{"compound": "isolated N⁰–K⁰ atom pair", "system": "lowest electronic state found, head-on collision, by centre-of-mass energy", "method": "scalar-relativistic MP2", "remark": "not checked against measurements", "minimum interatomic separation R_min in a collision at 1 eV [angstrom]": 1.801, "minimum interatomic separation R_min in a collision at 3 eV [angstrom]": 1.548, "minimum interatomic separation R_min in a collision at 10 eV [angstrom]": 1.190, "minimum interatomic separation R_min in a collision at 30 eV [angstrom]": 0.961, "minimum interatomic separation R_min in a collision at 100 eV [angstrom]": 0.742, "minimum interatomic separation R_min in a collision at 300 eV [angstrom]": 0.542}
{"compound": "4H-SiC", "system": "Mg incorporated on the C sublattice, on the 2a site with 4 Si neighbours at a mean 1.89 Å", "method": "r2SCAN with HSE06 band edges", "remark": "an unsure finite-size correction; such peaks were too low in GaN", "PL peak position for radiative electron capture by the +3 charge state [eV]": 1.20}
{"compound": "loss of one H atom from adsorbed SiH2N(CH3)2 to the surface, forming SiHN(CH3)2* and H*, on Si-terminated CoSi2(111)", "method": "RPBE//rev-vdW-DF2", "remark": "not checked against measurements", "reaction energy at infinite separation of the adsorbed species [eV]": 0.03}
{"compound": "gaseous CHF3", "system": "name: trifluoromethane", "method": "PBE0-D3(BJ)//ωB97X-D3(BJ)", "vertical IE [eV]": 14.37, "adiabatic IP [eV]": 13.25}
{"compound": "Ca and Hf co-doped wurtzite GaN (8.33% and 8.33% of cation sites, respectively)", "system": "(0001) film at 0% biaxial strain, one quasi-random Ga40Ca4Hf4N48 cell", "method": "r2SCAN+rVV10", "remark": "not checked against measurements", "static dielectric tensor component ε_11 = ε_22 at constant strain (3 ∥ c)": 10.30, "static dielectric constant parallel to c at constant strain, ε_∥^S": 12.24}
{"compound": "SiH3SiH* → SiH3* + SiH* on Si-terminated NbSi2(10-12)", "method": "rev-vdW-DF2", "TS bond distance of the cleaving Si–Si bond [angstrom]": 3.33, "abs(ν_imag) at the TS, rigid slab [cm^-1]": 142, "Bader charge on the adsorbate in the transition state (net) [e]": -0.54, "ZPVE correction to the forward barrier height [eV]": -0.01}
{"compound": "Si2H6* → SiH3SiH2* + H* on Si-terminated tetragonal MoSi2(112) with 16.9 preadsorbed Si atoms/nm²", "system": "1.24 nm² cell", "method": "harmonic transition-state theory on r2SCAN+rVV10//rev-vdW-DF2", "remark": "the same calculation in rev-vdW-DF2 missed its lab check on clean surfaces' barriers; the layer has a lower arrangement that the search missed; the surface itself rearranges; counts from the reactant's rearranged layer", "log10 γ at 300 °C, γ = reaction probability per gas-surface collision": -2.5}
{"compound": "uncovered (0001) face of ruthenium", "system": "surface Ru atom (bonded to 9 Ru, and to C and O of the adsorbate; 0.1 Å above the adsorbate-free surface's top heavy atom) beside intact adsorbed acetone, coverage 0.99 per nm²", "method": "PBEsol ΔSCF on r2SCAN+rVV10 geometries", "Fermi-referenced Ru 3d5/2 XPS binding energy calibrated to a single measured peak [eV]": 279.87, "XPS chemical shift of Ru 3d5/2 from the substrate component [eV]": -0.12}
{"compound": "uncovered (110) face of tungsten", "system": "Cl atom (in Cl2MoO; bonded to Mo, and to 2 W of the surface) of the adsorbed product of the step MoO2Cl2 → MoOCl2* + O*, coverage 0.88 per nm²", "method": "PBEsol ΔSCF on r2SCAN+rVV10 geometries", "remark": "not checked against measurements; the product may have lower forms", "BE(Cl 2p3/2) + Φ(adsorbate-free surface) − BE(Cl 2p3/2, Cl bonded to Mo in MoO2Cl2 gas) [eV]": -2.62}
{"compound": "amorphous InGaZnO4 with a low mass density of 4.75 g cm⁻³", "system": "O atom (bonded to 2 In and 2 Zn at 1.91 to 2.15 Å), defect-free, quenched sample 1", "method": "HSE06 on r2SCAN geometries", "remark": "such values missed their lab check; a learned potential made the glass", "¹⁷O QCC (C_Q) [MHz]": 1.26}
{"compound": "the gas-phase protolysis ScBr3 + CH3OH → Sc(CH3O)Br2 + HBr", "method": "collision-limit rate theory on ωB97M-V//ωB97X-D3(BJ)", "remark": "this method missed its lab check on rates; no saddle was found, and the real rate may be far lower; the pair may be trapped as a complex", "upper bound on log₁₀(k_∞/k_coll) at 100 °C": -0.8, "upper bound on log₁₀(k_∞/k_coll) at 200 °C": -0.7, "upper bound on log₁₀(k_∞/k_coll) at 300 °C": -0.6, "upper bound on log₁₀(k_∞/k_coll) at 400 °C": -0.6}
{"compound": "bixbyite In2O3", "space_group": "Ia-3", "system": "Cu incorporated on the In sublattice, S6-symmetric In site, neutral, 2 unpaired electrons, 1e20 defects/cm³", "method": "HSE06 (partly with r2SCAN force constants) + T-matrix and Boltzmann transport", "remark": "the same calculation in r2SCAN missed its lab check; leaves out scattering by the defect's spin or reorientation", "⟨τ_ph-def⁻¹⟩ at 0.5 THz (IFC perturbation only) [ns⁻¹]": 0.0062, "⟨τ_ph-def⁻¹⟩ at 1 THz (IFC perturbation only) [ns⁻¹]": 0.084, "⟨τ_ph-def⁻¹⟩ at 1.5 THz (IFC perturbation only) [ns⁻¹]": 0.40, "⟨τ_ph-def⁻¹⟩ at 2 THz (IFC perturbation only) [ns⁻¹]": 1.3, "⟨τ_ph-def⁻¹⟩ at 3 THz (IFC perturbation only) [ns⁻¹]": 15, "⟨τ_ph-def⁻¹⟩ at 4 THz (IFC perturbation only) [ns⁻¹]": 25}
{"compound": "OH-terminated amorphous Al2O3 (7.2 OH nm⁻²)", "system": "reaction [C5H7O2]* + HfCl4 → Cl* + [C5H7O2]HfCl3* at a full inhibitor layer of acetylacetone (enol) (bound by Hacac + OH* → C5H7O2* + H2O; 3.6 per nm²), 1.11 nm² cell", "method": "rev-vdW-DF2//r2SCAN+rVV10", "remark": "not checked against measurements; a product has no bond to the surface, and might desorb; one patch of a glass that a learned potential made; the slab has a lower form", "final-state energy with products adsorbed, relative to reactants at infinite separation [eV]": -1.81}
{"compound": "OH-terminated amorphous HfO2 (6.7 OH nm⁻²)", "system": "reaction O-H* + HfCp(NMe2)3 → O-Hf(C5H5)(NMe2)2* + HNMe2 (HfCp(NMe2)3 = (cyclopentadienyl)tris(dimethylamido)hafnium) at a full inhibitor layer of butyltrihydroxysilane (bound by Si(nBu)(OH)3 + OH* → SiC4H11O3* + H2O; 4.2 per nm²), 1.19 nm² cell", "method": "optB88-vdW//r2SCAN+rVV10", "remark": "not checked against measurements; from a constrained structure, not a true saddle; one patch of a glass that a learned potential made; the reference layer relaxed to a lower form", "ΔE‡ relative to the separated reactants [eV]": 6.23, "energy barrier with respect to the adsorbed state [eV]": 7.33, "inhibitor-induced shift in transition-state energy (inhibited minus uninhibited surface, each at its best site) [eV]": 7.97}
{"compound": "gaseous ZrH3", "system": "name: zirconium trihydride", "method": "ωB97X-D3(BJ)", "Zr Hirshfeld charge [e]": 0.60, "Hirshfeld (stockholder) charge of each H atom [e]": -0.20, "Hirshfeld atomic spin population of zirconium": 0.99, "Hirshfeld N_α − N_β for each H atom": 0.00}
{"compound": "sinoite (Si2N2O)", "system": "Cu incorporated on the Si sublattice, charge -2, spin 1/2, about C1 symmetry, nucleus: Si with 1 O at 1.63 Å and 3 N at 1.65 to 1.74 Å, 2.98 Å from the atom with the most spin", "method": "r2SCAN on HSE06 geometries", "remark": "the isotropic part lacks core polarization", "²⁹Si isotropic hyperfine coupling constant [MHz]": 7.15, "anisotropic ²⁹Si hyperfine constant b (A∥ = a + 2b) [MHz]": 0.51}